Computed values

[r2SCAN] amorphous Ga-Zn mixed oxide with a molar Ga-to-Zn ratio of 5:1, Ga atom (bonded to 4 O; to 5 O without the defect; 2.28 Å from the defect) at an O vacancy holding one H (charge +1; as H on metal; the missing O was bonded to 3 Ga; nearest metals Ga at 1.7 Å, Ga at 2.3 Å, Ga at 2.5 Å, Ga at 2.9 Å and Ga at 3.3 Å) (remark: such values missed their lab check; a learned potential made the glass): ⁷¹Ga quadrupolar coupling constant C_Q = 25.4 MHz, electric field gradient asymmetry parameter = 0.80